Calculated properties

When Rb2SeCl4IBr (I4mm) (+2.4% biaxial strain in the (110) plane, other dimensions held) is calculated with SCAN+rVV10, the E(ε) − E(0) is 3.254 meV per atom and the average of the two in-plane principal stresses (tension taken as positive) is 0.849 GPa.
We ran r2SCAN+D4 on BeCd4S5 (I-4) and found that its volume per atom is 22.4 Å³ per atom.